Simulation summary

compound; symmetry; case; theory; remark; result
clean (110) surface of tungsten; -; "surface W atom (bonded to 10 W, and to F of the adsorbate; level with the adsorbate-free surface's top heavy atom; one of 8 alike) beside the adsorbed product of the step WF4* → WF3* + F* (earlier: WF6 dissociates at its bond to F, then the fragment gives F to the face), at a coverage of 0.88/nm²"; r2SCAN on r2SCAN+rVV10 geometries; the product may have lower forms; "Bader charge of W (ground state) 0.24 e; Bader charge of W (with the core hole, counting its charge) -0.30 e; range of the initial-state W 4f7/2 shifts over the like atoms (highest less lowest) 0.17 eV"
clean C54-TiSi2(001) slab; -; "W atom (in Cl3W; bonded to 3 Cl, and to 2 Si and 2 Ti of the surface) of reacted WCl6 (split into Cl3W (on Si and Ti) and 3 × Cl (on Ti)), at a coverage of 0.64/nm²"; r2SCAN on r2SCAN+rVV10 geometries; "the thin slab distorts; the surface is metastable, as it has a lower form; other products may be lower"; "Bader charge of W (ground state) 0.79 e; Bader charge of W (with the core hole, counting its charge) 0.26 e; adsorbate's gain of Bader electrons with the core hole (which overstates the charge transfer) 1.41"
monoclinic HfO2; P21/c; W on Hf's site next to Zr on Hf's site, charge +2, atom: W with 7 O at 1.87 to 2.19 Å, part of the defect; r2SCAN; -; Bader charge of W (ground state) 3.05 e